1. Hf₅Zr₂N₇ [C2/m], ε_biax = +2% in the (010) plane: DFT (PBE) electronic DOS in a window of about ±0.4 eV centered on the Fermi energy 0.317 states/eV per atom, energy difference ΔE with respect to the unstrained lattice 14.00 meV per atom, half-trace of the in-plane stress tensor (compression negative) 9.448 GPa
2. ZrTa₃Si₄ [Cmc2₁]: DFT (PBEsol) electronic DOS in a window of about ±0.4 eV centered on the Fermi energy 0.496 states/eV per atom
3. HfMoN₂ [P3m1], -2.4% biaxial (0001) strain at constant perpendicular cell length: DFT (PBEsol) electronic DOS in a window of about ±0.4 eV centered on the Fermi energy 0.329 states/eV per atom, energy difference ΔE with respect to the unstrained lattice 28.20 meV per atom, half-trace of the in-plane stress tensor (compression negative) -18.38 GPa
4. K₃NaAu₈ [P3m1]: SCAN electronic DOS in a window of about ±0.4 eV centered on the Fermi energy 0.233 states/eV per atom
5. Pd₂Pt₆GeSi₇ [Pm]: r2SCAN meta-GGA electronic DOS in a window of about ±0.4 eV centered on the Fermi energy 0.251 states/eV per atom
6. 312 MAX phase Ti₃C₂Ge, ε_biax = +1.5% in the (0001) plane: DFT (PBE) electronic DOS in a window of about ±0.4 eV centered on the Fermi energy 0.311 states/eV per atom
7. NbSSe [P3m1]: r2SCAN meta-GGA (remark: doubtful) electronic DOS in a window of about ±0.4 eV centered on the Fermi energy 0.677 states/eV per atom
8. TiMn₄Al₈ [I4/mmm], +4.5% shear, axes [110] and [001]: DFT-LDA electronic DOS in a window of about ±0.4 eV centered on the Fermi energy 0.756 states/eV per atom